{"compound": "Mg2Pd4AlSb", "space_group": "No. 123", "method": "r²SCAN", "mass per unit volume [g cm⁻³]": 8.10, "energy relative to competing phases [meV per atom]": 31, "cohesive energy (E_coh) [eV per atom]": 3.95, "total DOS at the Fermi energy [per eV per atom]": 0.36}
{"compound": "PCl9", "space_group": "No. 129", "method": "r2SCAN+D4", "mass per unit volume [g cm⁻³]": 1.99, "energy relative to competing phases [meV per atom]": 11}